Computed values

hexagonal lutetium(III) hydride, Hf_Lu, 1/6 substitution; HSE06 (remark: doubtful: the cell isn't fully relaxed); energy of substitution 1.2 eV